crystal & symmetry & system & theory & remark & result & experiment \\
\hline
YScN$_2$ & P3m1 & - & DFT (PBE) & - & calculated smallest direct gap 1.966 eV & - \\
alpha-tantalum hemicarbide & - & - & DFT (PBEsol) & - & resistivity times mean free path, ρλ (in the basal plane) 24.29 10⁻¹⁶ Ω m²; resistivity times mean free path, ρλ (along c) 21.50 10⁻¹⁶ Ω m² & - \\
Tl & P63/mmc & - & rSCAN & - & density of states within about 0.2 eV of the Fermi level 0.424 states/eV per atom; mean Fermi velocity 11.34 10⁵ m/s & - \\
Re & Fm-3m & - & DFT (PBEsol) & - & phonon-limited resistivity at 300 K 11 μΩ cm & Re (hexagonal, P63/mmc): resistivity = 19.3 μΩ cm (298 K) \\
B2 IrAl & - & - & optB86b-vdW & doubtful & density of states within about 0.2 eV of the Fermi level 0.251 states/eV per atom; mean Fermi velocity 3.823 10⁵ m/s & - \\
half-Heusler ScNiSb & - & - & rSCAN & - & hole mass (harmonic mean over directions) 0.317 m_e & - \\
zinc-blende BP & F-43m & +1.2% uniaxial strain along [111] & DFT (PBE) & - & energy relative to the unstrained cell 2.028 meV/atom; uniaxial stress, positive in tension 4.682 GPa & - \\
alpha-titanium & - & biaxially strained by -3.6% in the (0001) plane & DFT-LDA & - & resistivity times mean free path, ρλ (along c) 8.516 10⁻¹⁶ Ω m²; energy relative to the unstrained cell 28.91 meV/atom; mean in-plane stress, positive in tension -7.723 GPa & - \\